aqueous conversion of [Cd(H2PO4)(H2O)5]⁺ (octahedral, singlet, ligand bound by 1 phosphoryl O, protonated at phosphoryl O ×2) to [Cd(H2PO4)(H2O)6]⁺ (pentagonal bipyramidal, singlet, ligand bound by 1 phosphoryl O, protonated at phosphoryl O ×2), balanced by liquid water; ligand, in any protonation state: phosphate
functional: ωB97M-V/SMD//B3LYP-D4 with no outer waters
remark: not checked against measurements
standard free energy change ΔG° at 25 °C: 15.0 kJ/mol